Computed values

BeInF5 (Pnma), (011) surface, against: InP
functional: band alignment (HSE06, as a correction to r²SCAN+rVV10)
conduction-band discontinuity with respect to InP (HSE06 hybrid functional, lowest-energy surface): 1.08 eV
HSE06 hole injection barrier from InP at the lowest-energy surface: 5.19 eV
minimum band offset relative to InP (HSE06): 1.08 eV